DFT results

compound	space group	case	functional	remark	result
Ga4NP2Sb	P3m1	-	TM	doubtful: it includes the strain energy of another functional's geometry	energy of formation -0.1 eV/atom
MgHfAsP	P2/m	-	MS-B86bl	-	volume 20 Å³/atom
SrAlSi	I4₁md	-	DFT-LDA	doubtful: it includes the strain energy of another functional's geometry	energy of formation -0.4 eV/atom
chalcopyrite ZnSnP2	I-42d	+1.5% uniaxial strain along [110]	r2SCAN meta-GGA	-	mean transverse strain -0.358 %
In₄NSb₃	P3m1	-	DFT-LDA	-	calculated band gap 0.0 eV
TiAs	P-6m2	-3% biaxial strain in the (0001) plane	AM05	-	volume 16 Å³/atom
PNO₂F₆	C2/m	-	SevenNet-0+D3(BJ) (machine-learned potential)	without LO-TO splitting	top optical phonon 2414 cm-1
AgSn2	Fm-3m	+1.6% biaxial strain in the (111) plane, other dimensions held	r2SCAN meta-GGA	without LO-TO splitting	top optical phonon 108 cm-1
Ga₃Al₂N₄P	R3m	+0.5% (101̄0) biaxial strain	PET-OMAD-S (machine-learned potential)	-	energy relative to the unstrained cell 0.595 meV/atom; mean in-plane stress, positive in tension 1.500 GPa
L12 PtPd₃	Pm3̄m	-	BEEF-vdW	-	volume 16 Å³/atom
Pd₃Cu₂Ge	Cmmm	[010] axis strained uniaxially by -3%	r2SCAN meta-GGA	-	lowest optical phonon at the zone centre (negative if imaginary) 87.19 cm⁻¹
CaPtCN	P4/nmm	-	DFT (PBEsol)	-	density of states within about 0.2 eV of the Fermi level 0.203 states/eV per atom